Computed values

r2SCAN+D3(BJ) predicts that tetragonal silver zinc phosphate (space group No. 82) has a low-frequency dielectric constant of 6.6. DFT-HSE06 gives monoclinic ordered Hf0.5Zr0.5O2 (space group No. 7) (+1% biaxial strain in (001), no Poisson relaxation) a calculated electronic band gap of 5.50 eV.